We ran HSE06 hybrid DFT on C on O's site next to Si on Zr's site in monoclinic ZrO2 (space group P21/c) (charge -1, spin 1/2, on the O site with 4 Zr at a mean 2.21 Å, about C1 symmetry, nucleus: Zr with 6 O at 2.07 to 2.31 Å and 1 C at 2.57 Å, 2.57 Å from the atom with the most spin) (remark: this charge is never the stable one; the isotropic part lacks core polarization) and found that its ⁹¹Zr anisotropic hyperfine coupling constant b (A∥ = a + 2b) is -2.49 MHz.